First-principles data

compound & symmetry & theory & remark & mixing enthalpy with respect to Pm-3m TaRh$_3$ and Pm-3m NbRh$_3$ [meV/atom] \\
\hline
tetragonal ordered Ta$_{0.5}$Nb$_{0.5}$Rh$_3$ & P4/mmm, #123 & vdW-DF-cx & doubtful: it includes the strain energy of another functional's geometry & 0.665 \\